Computed values

Formula & Space group & Case & Method & Work function [eV] \\
\hline
Zr-Au-Cu compound ZrAuCu & I4mm & (100) face, 6.8 Å slab & PBEsol & 3.90 \\